DFT results

* Co2Ni(0 0 1) surface in I41/amd, 15.5 Å film: DFT (PBEsol) mean distance to the nearest neighbour 2.418 Å, distance between the film's outermost nuclei 13.67 Å, shortest distance between two atoms 2.390 Å